First-principles data

crystal, case, method, remark, result
low-density amorphous structure of InGaZnO₄ at 4.75 grams per cubic centimetre, defect-free, HSE06 ΔSCF on r2SCAN geometries, such values missed their lab check; a learned potential made the glass, "change in the mean binding-energy difference O 1s less Ga 2p (relative to crystalline β-Ga2O3, mean over 8 quenched samples) -0.26 eV; change in the mean binding-energy difference O 1s less Ga 2p (relative to crystalline β-Ga2O3, lowest of 8 quenched samples) -0.35 eV; change in the mean binding-energy difference O 1s less Ga 2p (relative to crystalline β-Ga2O3, highest of 8 quenched samples) -0.14 eV; 1σ scatter of the shift in mean BE(O 1s) − mean BE(Ga 2p) over 8 quenched structures 0.07 eV; change in the mean binding-energy difference O 1s less In 3d (relative to crystalline In2O3, mean over 8 quenched samples) 0.07 eV; change in the mean binding-energy difference O 1s less In 3d (relative to crystalline In2O3, lowest of 8 quenched samples) 0.00 eV"
amorphous InGaZnO_x (In/Ga/Zn molar ratio 1/1/2), defect-free, HSE06 ΔSCF on r2SCAN geometries, such values missed their lab check; a learned potential made the glass, "change in the mean binding-energy difference O 1s less Ga 2p (relative to crystalline β-Ga2O3, mean over 6 quenched samples) -0.24 eV; change in the mean binding-energy difference O 1s less Ga 2p (relative to crystalline β-Ga2O3, lowest of 6 quenched samples) -0.34 eV; change in the mean binding-energy difference O 1s less Ga 2p (relative to crystalline β-Ga2O3, highest of 6 quenched samples) -0.10 eV; 1σ scatter of the shift in mean BE(O 1s) − mean BE(Ga 2p) over 6 quenched structures 0.08 eV; change in the mean binding-energy difference O 1s less In 3d (relative to crystalline In2O3, mean over 6 quenched samples) 0.12 eV; change in the mean binding-energy difference O 1s less In 3d (relative to crystalline In2O3, lowest of 6 quenched samples) 0.06 eV"
amorphous In-Ga mixed oxide with a molar In-to-Ga ratio of 3:1, defect-free, r2SCAN ΔSCF, such values missed their lab check; a learned potential made the glass, "change in the mean binding-energy difference O 1s less Ga 2p (relative to crystalline β-Ga2O3, mean over 4 quenched samples) -0.41 eV; change in the mean binding-energy difference O 1s less Ga 2p (relative to crystalline β-Ga2O3, lowest of 4 quenched samples) -0.47 eV; change in the mean binding-energy difference O 1s less Ga 2p (relative to crystalline β-Ga2O3, highest of 4 quenched samples) -0.34 eV; 1σ scatter of the shift in mean BE(O 1s) − mean BE(Ga 2p) over 4 quenched structures 0.07 eV; change in the mean binding-energy difference O 1s less In 3d (relative to crystalline In2O3, mean over 4 quenched samples) -0.03 eV; change in the mean binding-energy difference O 1s less In 3d (relative to crystalline In2O3, lowest of 4 quenched samples) -0.09 eV"
amorphous InGaZnO_x (In/Ga/Zn molar ratio 1/2/1), defect-free, LAK ΔSCF on r2SCAN geometries, such values missed their lab check; a learned potential made the glass, "change in the mean binding-energy difference O 1s less Ga 2p (relative to crystalline β-Ga2O3, mean over 4 quenched samples) -0.23 eV; change in the mean binding-energy difference O 1s less Ga 2p (relative to crystalline β-Ga2O3, lowest of 4 quenched samples) -0.27 eV; change in the mean binding-energy difference O 1s less Ga 2p (relative to crystalline β-Ga2O3, highest of 4 quenched samples) -0.16 eV; 1σ scatter of the shift in mean BE(O 1s) − mean BE(Ga 2p) over 4 quenched structures 0.05 eV; change in the mean binding-energy difference O 1s less In 3d (relative to crystalline In2O3, mean over 4 quenched samples) 0.15 eV; change in the mean binding-energy difference O 1s less In 3d (relative to crystalline In2O3, lowest of 4 quenched samples) 0.07 eV"